r2SCAN run on Co3PdSi4 in R3, Al substituting for Co, 1 in 12 (remark: doubtful: it includes the strain energy of another functional's geometry) finished: energy of substitution = 2.18 eV